Q: What does DFT (r2SCAN) give for Mg2Ga2O3 [P-3m1, #164]?
A: The heat of formation is -1.97 eV/atom.

Q: What does r2SCAN+U give for Sr2YMnO5 [P-42m, #111]?
A: The highest magnetic moment on any atom is 3.13 μ_B, the Js is 0.00 T and the ferromagnetic stabilization energy relative to the lowest competing magnetic order is -5 meV per magnetic atom.

Q: What does r2SCAN+U give for Mg2Pd3Ti2O12 [P2/m]?
A: The net magnetic moment μ is 0.00 μB per atom.

Q: What does DFT (r2SCAN) give for ScMg2Si2 [C2/m, #12]?
A: The net magnetic moment μ is 0.00 μB per atom.

Q: What does the RPA on formation and cohesion (on r2SCAN's orbitals) give for ScFeP [Pnma, #62]?
A: The random-phase-approximation (RPA) formation energy is -1.03 eV/atom and the cohesive energy E_coh from ACFDT-RPA is 4.86 eV/atom.

Task: estimate the r2SCAN+rVV10 result for TaSe [R-3m, #166].
Answer: ρ 10.27 g/cm3, formation energy with respect to competing phases 62 meV atom⁻¹, cohesion energy 6.21 eV/atom and N(EF) 0.34 per eV per atom

Q: What does DFT (r2SCAN) give for Hf2W3Tc2Zn [P4/mmm, #123]?
A: The ρ is 14.75 g/cm3, the formation energy with respect to competing phases is 74 meV atom⁻¹, the cohesion energy is 6.54 eV/atom and the N(EF) is 0.30 per eV per atom.

Task: estimate the DFT (r2SCAN) result for MnCoB [Pnma].
Answer: heat of formation -0.32 eV/atom

Task: estimate the DFT (r2SCAN) result for Ac2InWO3N3 [R3, #146].
Answer: heat of formation -1.98 eV/atom

Q: What does PBEsol+DMFT at 600 K with a fixed double counting give for LaPdSn [P-62m, #189]?
A: The spectral weight on magnetic ions normalised to the total at the poorer edge of the DMFT energy gap, assigned 0 if there is no gap or a broad band sets it is 0.00 %.

Task: estimate the hybrid DFT (HSE06) result for ThSi [Fm-3m, #225].
Answer: calculated energy gap 0.00 eV

Task: estimate the DFT (r2SCAN) result for LaI2 [I4/mmm, #139].
Answer: net magnetic moment μ 0.00 μB per atom

Q: What does DFT (r2SCAN) give for Sr3Y2Sb4 [P1, #1]?
A: The average volume per atom is 33.3 Å³ per atom.

Q: What does DFT (r2SCAN) give for KCuMoO4(OH) [Pnma, #62]?
A: The heat of formation is -1.73 eV/atom.

Task: estimate the r2SCAN+rVV10 result for ZnAl2SnO6 [C2/m, #12].
Answer: average volume per atom 10.3 Å³ per atom

Task: estimate the r2SCAN+rVV10 result for Ge4Te [Cmcm, #63].
Answer: compression modulus 44 GPa

Q: What does r2SCAN+rVV10 give for Cu5SeS4 [C2/m, #12]?
A: The average volume per atom is 17.1 Å³ per atom.

Task: estimate the r2SCAN+rVV10 result for MnTiTe2 [Pnnm, #58].
Answer: average volume per atom 23.7 Å³ per atom

Q: What does DFT (r2SCAN) give for PtAlNbO6 [P4_2nm, #102]?
A: The ρ is 7.22 g/cm3, the formation energy with respect to competing phases is 37 meV atom⁻¹ and the cohesion energy is 5.87 eV/atom.

Q: What does r2SCAN+rVV10 give for TlGeSe [R-3m]?
A: The average volume per atom is 28.1 Å³ per atom.

Task: estimate the DFT (r2SCAN) result for BaLa3O3 [P4/nmm, #129] (remark: the magnetic order is undecided).
Answer: net magnetic moment μ 0.03 μB per atom

Task: estimate the DFT (r2SCAN) result for HfTi2Cr3Ge3 [Amm2].
Answer: G 90 GPa and Young modulus 217 GPa

Q: What does DFT (r2SCAN) give for the (310) surface plane of PdGeO4 [Cmmm, #65]?
A: The surface formation energy is 1.45 J/m2.

Task: estimate the DFT (r2SCAN) result for ScTi2Mn [P6_3/mmc, #194].
Answer: average volume per atom 18.5 Å³ per atom

Task: estimate the r2SCAN+U result for Gd2Ni2O5 [R32, #155].
Answer: ρ 7.21 g/cm3 and formation energy with respect to competing phases 100 meV atom⁻¹

Q: What does DFT (PBEsol) give for NbMnSi [P-62m, #189]?
A: The G is 117 GPa and the Young modulus is 295 GPa.

Task: estimate the r2SCAN+rVV10 result for In3NbS6 [C2/m, #12].
Answer: average volume per atom 22.4 Å³ per atom

Task: estimate the r2SCAN+U result for the (100) surface plane of orthorhombic Ni4Nb2O9 [Pbcn, #60].
Answer: surface formation energy 1.18 J/m2

Task: estimate the DFT (r2SCAN) result for LiRuO3 [R3c, #161].
Answer: G 99 GPa and Young modulus 247 GPa

Task: estimate the DFT (r2SCAN) result for ZnNbF6 [P2_1/c, #14].
Answer: average volume per atom 11.4 Å³ per atom

Task: estimate the r2SCAN with spin-orbit coupling result for AgAsSe [Pnma, #62].
Answer: E_inv (r2SCAN, negative for inverted bands) -0.30 eV

Task: estimate the r2SCAN+U result for CaNiScO4 [P2_1/c, #14].
Answer: calculated minimum direct band gap 0.91 eV